InGaTe3 (C2/m) by r2SCAN meta-GGA (remark: doubtful) -> electronic DOS in a window of about ±0.2 eV centered on the Fermi energy 0.124 states/eV per atom
MgSb2O6 (P42/mnm) by DFT (PBEsol) (remark: without LO-TO splitting) -> highest-frequency Γ mode without LO–TO splitting 775 cm^-1